Simulation summary

formula; symmetry; case; functional; remark; result
KF3; R-3m; -; hybrid DFT (HSE06); -; computed energy band gap 4.59 eV
Al4SiGe3P4; Cm, no. 8; +1% biaxial strain in the (001) plane; MACE-MPA-0+D3(BJ) (machine-learned potential); -; volume per atom 21.2 A^3/atom
TiNiAl; P63/mmc; -; DFT (PBEsol); -; computed energy band gap 0.00 eV
Hg6Se5Te; P3m1, no. 156; -; DFT (PBEsol); -; volume per atom 29.8 A^3/atom
Ca2AuCu; Amm2; -; PET-MAD-S 1.6 (machine-learned potential); without LO-TO splitting; top zone-centre optical mode 194 cm^-1
V4InC2As; P-6m2, no. 187; -; r²SCAN-L; -; E_form -0.50 eV/atom
Zr3PtS4Se2Te2; P1; -; rVV10; -; K0 31 GPa
Nb2Ta3; C2/m; -; hybrid DFT (HSE06); -; E_form -0.01 eV/atom
Hf2NbSe6; R-3, no. 148; -; OFR2; doubtful: it includes the strain energy of another functional's geometry; E_form -1.23 eV/atom
Ca4AsSbO; I4mm, no. 107; -; M05-2X; -; computed direct band gap 4.562 eV
Mg6Te5S; P31m, no. 157; -; DFT (PBEsol); -; volume per atom 31.3 A^3/atom
Cs2K2OBr2; I4/mmm, no. 139; on the lattice of Cs2K2OI2; hybrid DFT (HSE06); -; computed energy band gap 2.43 eV
Au2CdGeTe4; I-4; -; SevenNet-l3i5 (machine-learned potential); -; "GH 10.06 GPa; polycrystalline Young's modulus (Hill) 28.04 GPa; c11 51.99 GPa; c12 39.65 GPa; c13 40.00 GPa; c33 52.44 GPa"
Cu2GeSTe2; Cm, no. 8; -; hybrid DFT (HSE06); -; volume per atom 24.0 A^3/atom
ordered C2Si0.5Ge2.5; Cm, no. 8; -; PET-OMat-S (machine-learned potential); without LO-TO splitting; top zone-centre optical mode 964 cm^-1
ordered AlP0.875As0.125; R3m, no. 160; -; DFT (PBEsol); -; "c13 45.92 GPa; c33 162.9 GPa; c44 39.55 GPa; Poisson's ratio (Voigt–Reuss–Hill average) 0.275; empirically estimated Vickers hardness 6.777 GPa; polycrystalline longitudinal sound velocity 7.551 km s⁻¹"